| Formula | Space group | System | Method | Remark | ΔH_f [eV atom⁻¹] | measured |
|---|---|---|---|---|---|---|
| Ga3AlTeSeS2 | No. 1 | 50% unlike-species pairs, P1 ordering | MACE-MPA-0+D3(BJ) (machine-learned potential) | - | -0.60 | - |
| Cd3HfRh8 | P3m1 | - | BEEF-vdW | - | -0.20 | - |
| Cu4InSn2Sb | I4/mmm | - | PET-OMat-S (machine-learned potential) | - | 0.20 | - |
| Bi5SiS5 | No. 12 | - | TM | doubtful: it includes the strain energy of another functional's geometry | -0.20 | - |
| PbGeO4 | No. 65 | - | r2SCAN meta-GGA | - | -1.31 | - |
| Ga5NAs3Sb | R3m | - | DFT (PBEsol) | - | -0.10 | - |
| Sr2UCdO6 | Fm-3m | - | SCAN+rVV10 | - | -2.91 | - |
| Cu3InSnBi | R3 | - | DFT (PBEsol) | - | 0.17 | - |
| beta-MoB2 | No. 166 | - | RPA@r2SCAN | - | -0.43 | MoB2 (hexagonal, P6/mmm): formation enthalpy = -96.3 kJ/mol (298 K) |
| CdSnSeTe | No. 11 | - | DFT-LDA | doubtful: it includes the strain energy of another functional's geometry | -0.32 | - |
| CdBe3S3Se | Pmm2 | - | r2SCAN meta-GGA | - | -0.99 | - |
| HgK2Se2 | No. 12 | - | PET-OMat-S (machine-learned potential) | - | -0.87 | - |
| CuSi | No. 71 | - | DFT (PBEsol) | - | 0.00 | - |
| GeSc2Te4 | No. 82 | - | DFT (PBEsol) | - | -0.57 | - |
| CdMg2BN3 | No. 194 | - | AM05 | - | -0.63 | - |
| RuZr2Ge2 | No. 127 | - | HSE06 hybrid DFT | - | -0.91 | - |
| Ga2AlZn3Hf | No. 1 | - | vdW-DF | doubtful: it includes the strain energy of another functional's geometry | -0.15 | - |
| Ni2Ge | No. 194 | - | RPA@r2SCAN | - | -0.23 | Ni2Ge (Pnma): formation enthalpy = -26.3 kcal/mol (298 K) |
| Rb2KHg3Bi2 | R-3m | - | DFT-LDA | doubtful: it includes the strain energy of another functional's geometry | -0.15 | - |
| PbCd2Se3 | P3m1 | - | N12 | - | -0.43 | - |
| Ag2Pd5Te | No. 107 | - | vdW-DF-C09 | - | -0.12 | - |
| RhCa8 | No. 225 | - | MS2 | doubtful: it includes the strain energy of another functional's geometry | -0.07 | - |
| PtCuSc3 | No. 10 | - | DFT (PBEsol) | - | -0.56 | - |
| Ag7Fe | No. 139 | - | DFT (PBEsol) | - | 0.19 | - |